Simulation summary

HSE06 run on Si dangling bond (backed by two Si and one Ge) with added F near the interface of SiO2 on Si0.5Ge0.5(001) strained to Si, 0.8 Å into the Si0.5Ge0.5 from interface 2 (remark: one site in one model; shallow levels aren't counted; a lower structure may be missing) finished: stable charge state across the Si0.5Ge0.5 band gap = 0.00 e